F/Si(100)-(2×1) (1 ML, one F per dimer atom), surface F atom (bonded to Si, and to Al of the adsorbate; level with the adsorbate-free surface's top heavy atom) beside intact adsorbed AlEt3, surface coverage 0.85 nm⁻² by HSE06 ΔSCF on r2SCAN+rVV10 geometries (remark: its lab check passed, but had no case like this; at best metastable, as a reacted form is lower) => binding energy Eb of the fluorine 1s level with respect to the vacuum level of the surface without adsorbates (calibrated to one measured line) 692.36 eV
a-Al2O3 on a-In3GaZn2O8, added F atom (bonded to 1 Al at 1.80 Å and 1 In at 2.12 Å with an angle of 128°; 0.8 Å into the amorphous In3GaZn2O8 from the interface) at an O vacancy with added 2 F (charge 0; 0.7 Å into the amorphous In3GaZn2O8 from the interface) in a stack by r2SCAN ΔSCF on HSE06 geometries (remark: atoms' shifts narrowly missed their lab check; one small model of the interface) => XPS binding energy of F 1s from the valence-band edge of amorphous In3GaZn2O8, with single-line calibration to experiment 683.69 eV
a-HfO2 (6.7 F/nm²), F atom (bonded to Cl; F-Cl 1.65 Å) of intact adsorbed ClF3, surface coverage 0.84 nm⁻² by PBEsol ΔSCF on r2SCAN+rVV10 geometries (remark: its lab check passed, but had no case like this; one small patch, and a learned potential made the glass; the surface is metastable, as it has a lower form; partly dissociated, with a bond stretched by over 18%; at best metastable, as a reacted form is lower; less sure, as electrons probably drifted into a level that the hole pulls down) => binding energy Eb of the fluorine 1s level with respect to the vacuum level of the surface without adsorbates (calibrated to one measured line) 691.40 eV
pristine GaN (10-10) facet, F atom (bonded to C; F-C 1.36 Å; one of 2 alike) of intact adsorbed hexafluorobutadiene, surface coverage 1.01 nm⁻² by PBEsol ΔSCF on r2SCAN+rVV10 geometries (remark: its lab check passed, but had no case like this) => binding energy Eb of the fluorine 1s level with respect to the vacuum level of the surface without adsorbates (calibrated to one measured line) 690.78 eV
α-cristobalite SiO2(101) with 4.9 Q³ silanols/nm², F atom (in a molecule with no bond to the surface; bonded to I; F-I 1.83 Å) of intact adsorbed IF5, surface coverage 0.61 nm⁻² by r2SCAN ΔSCF on r2SCAN+rVV10 geometries (remark: its lab check passed, but had no case like this; less sure, as electrons probably drifted into a level that the hole pulls down) => binding energy Eb of the fluorine 1s level with respect to the vacuum level of the surface without adsorbates (calibrated to one measured line) 692.70 eV
a-Si3N4 with 4.3 F/nm² and 4.3 NH/nm², F atom (bonded to Si of the surface) of reacted WF6 (split into F5W (on N) and F (on Si)), surface coverage 0.86 nm⁻² by PBEsol ΔSCF on r2SCAN+rVV10 geometries (remark: its lab check passed, but had no case like this; one small patch, and a learned potential made the glass; the surface is metastable, as it has a lower form; other products may be lower) => binding energy Eb of the fluorine 1s level with respect to the vacuum level of the surface without adsorbates (calibrated to one measured line) 691.11 eV
rutile SnO2 (110) surface after fluorination (4.7 × 10¹⁴ terminal and 4.7 × 10¹⁴ bridging F atoms/cm²), surface F atom (bonded to Mo of the adsorbate; 0.9 Å above the adsorbate-free surface's top heavy atom) beside reacted MoO2Cl2 (turned into Cl2FMoO2 (with F from the slab, on F and Sn)), surface coverage 0.78 nm⁻² by r2SCAN ΔSCF on r2SCAN+rVV10 geometries (remark: its lab check passed, but had no case like this; other products may be lower) => binding energy Eb of the fluorine 1s level with respect to the vacuum level of the surface without adsorbates (calibrated to one measured line) 690.72 eV
pristine TiN (100) facet, F atom (in F4W; bonded to W, and to Ti of the surface; one of 4 alike) of the adsorbed product of the step WF5* → WF4* + F* (earlier: WF6 dissociates at its bond to F), surface coverage 0.86 nm⁻² by PBEsol ΔSCF on r2SCAN+rVV10 geometries (remark: its lab check passed, but had no case like this; the product may have lower forms) => BE(F 1s) relative to the Fermi edge with single-line experimental calibration 685.17 eV
fluorinated wurtzite ZnO(10-10), with 11.9 F per nm², surface F atom (bonded to Zn, and to Mo of the adsorbate; 0.1 Å below the adsorbate-free surface's top heavy atom) beside intact adsorbed MoO2Cl2, coverage 0.75 per nm² by HSE06 ΔSCF on r2SCAN+rVV10 geometries (remark: its lab check passed, but had no case like this; the surface is metastable, as it has a lower form; partly dissociated, with a bond stretched by over 18%; at best metastable, as a reacted form is lower; a bond of the surface opens) => binding energy Eb of the fluorine 1s level with respect to the vacuum level of the surface without adsorbates (calibrated to one measured line) 691.54 eV
bare hexagonal La2O3(0001) surface, F atom (in F5Mo; bonded to Mo, and to 2 La of the surface; F-Mo 1.93 Å, F-surface La 2.84 to 2.87 Å; one of 2 alike) of reacted MoF6 (split into F5MoO (with O from the slab, on La) and F (on La)), surface coverage 0.83 nm⁻² by PBEsol ΔSCF on r2SCAN+rVV10 geometries (remark: its lab check passed, but had no case like this; other products may be lower; a little less sure, as it converged slowly) => binding energy Eb of the fluorine 1s level with respect to the vacuum level of the surface without adsorbates (calibrated to one measured line) 690.76 eV
bare GaAs(110), F atom (bonded to As of the surface) of reacted F2 (split into F (on As) and F (on Ga)), coverage 0.74 per nm² by PBEsol ΔSCF on r2SCAN+rVV10 geometries (remark: its lab check passed, but had no case like this; other products may be lower) => binding energy Eb of the fluorine 1s level with respect to the vacuum level of the surface without adsorbates (calibrated to one measured line) 689.31 eV
bare W(110), F atom (in F4W; bonded to W, and to W of the surface; F-W 1.98 Å, F-surface W 2.27 Å; one of 2 alike) of the adsorbed product of the step WF5* → WF4* + F* (earlier: WF6 dissociates at its bond to F), coverage 0.88 per nm² by RPBE ΔSCF on r2SCAN+rVV10 geometries (remark: its lab check passed, but had no case like this; the product may have lower forms) => BE(F 1s) relative to the Fermi edge with single-line experimental calibration 684.87 eV